Computed values

According to HSE06, Sn5GeC4 [Imm2] has a calculated band gap of 0.00 eV.